Computed values

- MnIrCoGe (F-43m): DFT-PBEsol softest optical mode frequency at q = 0 (negative if unstable) 180.4 1/cm
- YGaS3 (Pnma): TPSS (remark: doubtful: it includes the strain energy of another functional's geometry) ΔEf -1.4 eV per atom
- Li2HfF6 (P312): RPA@r²SCAN ΔEf -3.6 eV per atom
- Ti6CoNi (P-6m2): MACE-MPA-0 (machine-learned potential) ΔEf 0.0 eV per atom
- FeB-type manganese monoboride, +1.5% (010) biaxial strain: r²SCAN-L magnetization M 1.0 Bohr magnetons per atom [measured: unstrained MnB (Pnma): saturation moment per atom = 0.96 μB (0 K)]
- Hf2Mg2C (R-3m), on the lattice of Hf2In2C: DFT-PBEsol computed bandgap energy 0.0 eV
- Ta5W3 (P4/mmm), -2.4% uniaxial strain along [001]: DFT-PBEsol density of states N(E) averaged over approximately EF ± 0.2 eV 0.845 states/eV per atom, ΔE vs. the undeformed cell 6.733 meV per atom, uniaxial stress (tension positive) -5.475 GPa
- Sr4PbO5 (I4/mmm): LAK (remark: doubtful: it includes the strain energy of another functional's geometry) ΔEf -2.7 eV per atom
- CrMnPt6 (P4/mmm): DFT-r2SCAN magnetization M 1.0 Bohr magnetons per atom
- HfMn2Hg3 (P4/mmm): HLE17 magnetization M 0.0 Bohr magnetons per atom
- Ti5Pb4 (I4/mmm): MACE-MPA-0 (machine-learned potential) Hill shear modulus 40.11 GPa, Hill-averaged Young's modulus 104.4 GPa, elastic stiffness coefficient c11 119.5 GPa, elastic stiffness coefficient c12 68.79 GPa, elastic stiffness coefficient c13 72.48 GPa, elastic stiffness coefficient c33 122.2 GPa
- VCuZn2 (P4/mmm): N12 (remark: not the ground state) ΔEf 0.1 eV per atom